{"compound": "bare Cu(111)", "system": "reaction C5H9O2* + H2O → tBuCOOH + OH* at a full inhibitor layer of pivalic acid (bound by tBuCOOH → C5H9O2* + ½ H2; 3.4 per nm²), 1.48 nm² cell", "method": "RPBE//r2SCAN+rVV10", "remark": "r2SCAN+rVV10 missed its lab check on layers' densities and losses", "final-state energy with products adsorbed, relative to reactants at infinite separation [eV]": 0.48, "E(separated products) − E(separated reactants) [eV]": -1.01, "product desorption energy [eV]": -1.49}
{"compound": "YPdGa", "space_group": "Pnma", "system": "r2SCAN structure, axes b < a < c", "method": "LAK + Boltzmann transport with a constant mean free path", "remark": "not checked against measurements", "transverse orbital magnetoresistance Δρ/ρ at Bλ = 100 T nm (averaged over three axes) [%]": 2.3, "transverse orbital magnetoresistance Δρ/ρ at Bλ = 1000 T nm (averaged over three axes) [%]": 50, "longitudinal orbital MR (three-axis average, field × mean free path = 100 T nm) [%]": 1.3, "longitudinal orbital MR (three-axis average, field × mean free path = 1000 T nm) [%]": 23}
{"compound": "OH substituting for Te in freestanding monolayer 2H-MoTe₂", "method": "rev-vdW-DF2", "remark": "the same atoms are lower as another defect; a lower bound, as the guest's own compounds aren't counted; not checked against measurements", "formation energy in the neutral charge state in the Mo-rich limit, with O and H referenced to gas-phase O₂ and H₂, respectively [eV]": -1.33, "formation energy in the neutral charge state in the Te-rich limit, with O and H referenced to gas-phase O₂ and H₂, respectively [eV]": -1.07}
{"compound": "H⁺ ejection from gaseous SiH₂=NH under electron impact (products: SiHNH + H⁺ + 2 e⁻)", "system": "parent molecule: silanimine", "method": "r2SCAN-D4//ωB97X-D3(BJ)", "remark": "not checked against measurements", "thermodynamic threshold energy at 0 K [eV]": 16.83}